Formula & Symmetry & System & Method & Remark & Result \\
\hline
4H-SiC & - & complex formed by a Ti atom occupying a Si lattice site and N in an interstitial position, 4H polytype, charge 0, spin 1/2, on the quasi-cubic site of Si, about Cs symmetry, nucleus: C with 1 N at 1.34 Å, 2 Si at 1.85 Å and 1 Ti at 2.05 Å, 1.34 Å from the atom with the most spin & r²SCAN on HSE06 geometries & in a test radical the isotropic part was over 25% off the all-electron value & A_iso(¹³C) -5.93 MHz; dipolar part of the ¹³C hyperfine interaction, (A∥ − A_iso)/2 15.7 MHz \\
C & Fd-3m & Mg–vacancy pair, charge +1, spin 3/2, about C2h symmetry, nucleus: C with 3 C at 1.49 to 1.51 Å and 1 Mg at 2.10 Å, with the most spin, mean of 2 alike & PBEsol on HSE06 geometries & a state with opposed spins is lower; the ground state is unsure; not a gapped ground state in this method & A_iso(¹³C) 33.3 MHz; dipolar part of the ¹³C hyperfine interaction, (A∥ − A_iso)/2 16.7 MHz; spin-up minus spin-down electron count in the atom's Voronoi cell 0.442 electrons \\